Computed values

compound & symmetry & system & method & remark & result \\
\hline
monoclinic ZrO2 & P21/c & interstitial Ag, in the lowest form on its migration path & HSE & a rival form or path lies close; not checked against measurements & relaxation volume at charge +2, Fermi level at the top of the valence band 11.9 Å^3; relaxation volume (charge state +2, electron reservoir at the CBM) 10.8 Å^3 \\
scandium at the Σ3 (110) twist boundary in body-centered cubic molybdenum & - & one impurity atom per 0.84 nm² & GGA-PBEsol & the same calculation in r2SCAN missed its lab check & segregation energy at the preferred site with respect to the substitutional position in bulk Mo (negative = exothermic) 0.15 eV \\